Calculated properties

| compound | symmetry | theory | result | measured |
|---|---|---|---|---|
| LaThTaO6 | C2 | r2SCAN | theoretical density 8.45 g/cc; atomization energy per atom 7.59 eV/atom | - |
| TaVB2 | Amm2 | r2SCAN | ΔEf -0.9 eV/atom | - |
| InNaK₂F₆ | Fm3̄m | an optimally tuned hybrid (PBE-based) | tuned short-range Fock exchange fraction α 43.1 %; spread of the WF selected for tuning 0.64 Å² | - |
| Pt₃Ca₆Ge | P6₃mc | PBE | ΔEf -0.7 eV/atom | - |
| NiNaRbP₂ | Cmcm | HSE06 | computed energy gap 1.8 eV | - |
| Ta2CP | P63/mmc | r2SCAN | ΔEf -0.8 eV/atom | - |
| V₂SiO₇ | P4₂/m | r2SCAN+U | ΔEf -2.5 eV/atom | - |
| Mn5Se2S3 | R3m | r2SCAN+rVV10 | ΔEf -1.0 eV/atom | - |
| CoGeF₆ | R3̄ | r2SCAN | net spin moment 0.0 μ_B/atom | - |
| B₃P | R3̄m | r2SCAN | volume 12 Å³/atom | - |
| Al₂HgSe₄ | I4̄2m | HSEsol | computed energy gap 2.3 eV | - |
| Mg₃Nd | R3̄m | PBE | modulus of rigidity 13 GPa; modulus of elasticity in tension 34 GPa | - |
| Zn₄CsP₃ | P4/mmm | HSEsol | ΔEf -0.4 eV/atom | - |
| PdCl₂ | R3̄ | PBE | ΔEf -0.5 eV/atom | PdCl2 (phase not stated): formation enthalpy = -45.4 kcal/mol (298 K) |
| Al₂Pt₂Y | P4/nmm | r2SCAN | computed energy gap 0.0 eV | - |
| CmB₂C₂ | P4/mbm | r2SCAN | modulus of rigidity 125.5 GPa; modulus of elasticity in tension 304 GPa | - |
| Ba2ZnTeO6 | R-3m | HSE06 | volume 14 Å³/atom | - |
| CsZrCl3 | P63/mmc | r2SCAN+rVV10 | net spin moment 0.0 μ_B/atom | - |
| ThRb₂F₆ | P6̄2m | r2SCAN | theoretical density 5.50 g/cc; energy above the convex hull of competing phases -25 meV per atom; atomization energy per atom 5.29 eV/atom | - |
| VNiCl₆ | P3̄1m | r2SCAN+U | computed energy gap 1.0 eV | - |
| GdNa₃F₆ | P2₁/m | r2SCAN+rVV10 | volume 13 Å³/atom | - |
| Sn₂OI₂ | C2/m | r2SCAN+rVV10 | volume 36 Å³/atom | - |
| AuLuO₂ | R3̄m | HSE06 | computed energy gap 3.5 eV | - |
| GaIrRuGe₂ | P4̄c2 | r2SCAN | volume 15 Å³/atom | - |